We ran r2SCAN meta-GGA on ZrMnSb in Pnma and found that its Curie Weiss temperature is -116 K.

When Eu$_{3}$InP$_{3}$ in Pnma is calculated with r²SCAN+U, the Curie Weiss temperature is 29 K.